Computed values

Q: What does r²SCAN give for amorphous Co65Nb20Hf10Si5 (remark: a learned potential made the glass)?
A: The harmonic phonon specific heat at 100 K is 0.194 J/(g K), the harmonic phonon specific heat at 150 K is 0.251 J/(g K), the harmonic phonon specific heat at 200 K is 0.280 J/(g K), the harmonic phonon specific heat at 250 K is 0.295 J/(g K), the harmonic phonon specific heat at room temperature is 0.304 J/(g K) and the harmonic phonon specific heat at 400 K is 0.314 J/(g K).

Q: What does r2SCAN+rVV10 give for amorphous Si–Zr–O–N (32.8 at.% Si, 7.2 at.% Zr, 19.8 at.% O and 40.2 at.% N) (remark: a learned potential made the glass)?
A: The harmonic phonon specific heat at 500 K is 0.804 J/(g K) and the harmonic phonon specific heat at 600 K is 0.858 J/(g K).

Q: What does r²SCAN give for CoCrZr glass (atomic ratio Co:Cr:Zr = 63:20:17) (remark: a learned potential made the glass)?
A: The harmonic phonon specific heat at 100 K is 0.236 J/(g K), the harmonic phonon specific heat at 150 K is 0.307 J/(g K), the harmonic phonon specific heat at 200 K is 0.341 J/(g K), the harmonic phonon specific heat at 250 K is 0.359 J/(g K), the harmonic phonon specific heat at room temperature is 0.369 J/(g K) and the harmonic phonon specific heat at 400 K is 0.380 J/(g K).

Task: estimate the r2SCAN+rVV10 result for amorphous GeS (atomic ratio Ge:S = 26:74) (remark: a learned potential made the glass).
Answer: harmonic phonon specific heat at 500 K 0.556 J/(g K) and harmonic phonon specific heat at 600 K 0.565 J/(g K)

Task: estimate the r2SCAN+rVV10 result for amorphous Hf21Zr7.2La6.2O65.6 (remark: a learned potential made the glass).
Answer: harmonic phonon specific heat at 500 K 0.356 J/(g K) and harmonic phonon specific heat at 600 K 0.367 J/(g K)

Q: What does r2SCAN+rVV10 give for amorphous Si–Ca–B–O–N (24.7 at.% Si, 10.9 at.% Ca, 6.3 at.% B, 35.5 at.% O and 22.7 at.% N) (remark: a learned potential made the glass)?
A: The harmonic phonon specific heat at 100 K is 0.258 J/(g K), the harmonic phonon specific heat at 150 K is 0.409 J/(g K), the harmonic phonon specific heat at 200 K is 0.536 J/(g K), the harmonic phonon specific heat at 250 K is 0.642 J/(g K), the harmonic phonon specific heat at room temperature is 0.730 J/(g K) and the harmonic phonon specific heat at 400 K is 0.862 J/(g K).

Q: What does r2SCAN+rVV10 give for amorphous Si20.6Zn14.8B3.5O61.2 (remark: a learned potential made the glass)?
A: The harmonic phonon specific heat at 100 K is 0.261 J/(g K), the harmonic phonon specific heat at 150 K is 0.383 J/(g K), the harmonic phonon specific heat at 200 K is 0.482 J/(g K), the harmonic phonon specific heat at 250 K is 0.562 J/(g K), the harmonic phonon specific heat at room temperature is 0.629 J/(g K) and the harmonic phonon specific heat at 400 K is 0.727 J/(g K).

Q: What does r2SCAN+rVV10 give for amorphous GeSiS (atomic ratio Ge:Si:S = 43:21:36) (remark: a learned potential made the glass)?
A: The harmonic phonon specific heat at 100 K is 0.257 J/(g K), the harmonic phonon specific heat at 150 K is 0.342 J/(g K), the harmonic phonon specific heat at 200 K is 0.395 J/(g K), the harmonic phonon specific heat at 250 K is 0.428 J/(g K), the harmonic phonon specific heat at room temperature is 0.450 J/(g K) and the harmonic phonon specific heat at 400 K is 0.474 J/(g K).

Q: What does r2SCAN+rVV10 give for amorphous Si95Ca5 oxynitride with 52% N (remark: a learned potential made the glass)?
A: The harmonic phonon specific heat at 100 K is 0.197 J/(g K), the harmonic phonon specific heat at 150 K is 0.348 J/(g K), the harmonic phonon specific heat at 200 K is 0.484 J/(g K), the harmonic phonon specific heat at 250 K is 0.602 J/(g K), the harmonic phonon specific heat at room temperature is 0.702 J/(g K) and the harmonic phonon specific heat at 400 K is 0.853 J/(g K).

Q: What does r2SCAN+rVV10 give for amorphous SiCNO (atomic ratio Si:C:N:O = 22:54:14:10, ρ = 2.592 g/cm³) (remark: a learned potential made the glass)?
A: The harmonic phonon specific heat at 100 K is 0.168 J/(g K), the harmonic phonon specific heat at 150 K is 0.323 J/(g K), the harmonic phonon specific heat at 200 K is 0.476 J/(g K), the harmonic phonon specific heat at 250 K is 0.616 J/(g K), the harmonic phonon specific heat at room temperature is 0.740 J/(g K) and the harmonic phonon specific heat at 400 K is 0.940 J/(g K).

Q: What does r2SCAN+rVV10 give for amorphous AsSbSe (atomic ratio As:Sb:Se = 39:24:37) (remark: a learned potential made the glass)?
A: The harmonic phonon specific heat at 100 K is 0.207 J/(g K), the harmonic phonon specific heat at 150 K is 0.243 J/(g K), the harmonic phonon specific heat at 200 K is 0.259 J/(g K), the harmonic phonon specific heat at 250 K is 0.268 J/(g K), the harmonic phonon specific heat at room temperature is 0.273 J/(g K) and the harmonic phonon specific heat at 400 K is 0.278 J/(g K).

Task: estimate the r2SCAN+rVV10 result for amorphous AsTeSe (atomic ratio As:Te:Se = 16:6:78) (remark: a learned potential made the glass).
Answer: harmonic phonon specific heat at 500 K 0.302 J/(g K) and harmonic phonon specific heat at 600 K 0.303 J/(g K)